At the PBEsol level, a neutral mercury-on-lead antisite defect (site 2 of 2) in HgSn3Pb2S6 (P1) (36-atom supercell, referenced to the pure elements) shows an energy of formation of 0.82 eV.

According to PBEsol, a neutral Ag-on-Pt antisite (next to 5 Ag and 7 Pt) in Pt7Ag5 (P2/m) (24-atom cell, Pt-rich) has an energy of formation of -0.19 eV.

At the PET-OMat-S (machine-learned potential) level, a neutral missing platinum atom (site 1 of 3) in Pt3TaS4Se4 (P3m1) (36-atom supercell, referenced to the pure elements) (remark: doubtful: it includes the strain energy of another functional's geometry) shows an energy of formation of 3.53 eV.

According to BLYP, a neutral missing scandium atom (13-fold site) in AgRh2Sc3 (P4/mmm) (24-atom supercell, referenced to the pure elements) (remark: doubtful: it includes the strain energy of another functional's geometry) has an energy of formation of 1.50 eV.

According to PET-OMat-S (machine-learned potential), a neutral N vacancy (next to 3 Sc and 1 Sn) in Sc2ZnSnN4 (Pm) (32-atom cell, from the pure elements) has an energy of formation of 2.40 eV.

According to r2SCAN, a neutral molybdenum-on-selenium antisite defect (site 2 of 7) in Mo3TiSe7Te (P1) (24-atom supercell, referenced to the pure elements) (remark: doubtful: it includes the strain energy of another functional's geometry) has an energy of formation of 3.78 eV.

According to PBEsol, a neutral strontium interstitial in AuSr2 (Pnnm) (24-atom simulation cell, Au-rich chemical potentials) has an energy of formation of 1.40 eV.

At the r2SCAN level, a neutral interstitial hydrogen atom in CuRbCl3 (C2/c) (40-atom supercell, referenced to the pure elements) shows an energy of formation of 0.05 eV.

At the MACE-MPA-0 (machine-learned potential) level, a neutral phosphorus-on-indium antisite defect (site 2 of 2) in Ga2In4P3Sb3 (C2) (24-atom supercell, referenced to the pure elements) shows an energy of formation of 1.45 eV.

According to HSE06, a neutral missing germanium atom (next to 2 Ge and 8 Ta) in VTa4Ge3 (C2/c) (32-atom supercell, referenced to the pure elements) (remark: doubtful: it includes the strain energy of another functional's geometry) has an energy of formation of 1.75 eV.

At the LDA level, a neutral gallium-on-phosphorus antisite defect (site 6 of 8) in AlGa3In4P8 (Pm) (32-atom supercell, referenced to the pure elements) (remark: doubtful: it includes the strain energy of another functional's geometry) shows an energy of formation of 2.37 eV.

According to r²SCAN+D3(BJ), a neutral Cu interstitial in ScBi3Sb2Te9 (P3m1) (45-atom cell, from the pure elements) has an energy of formation of 0.82 eV.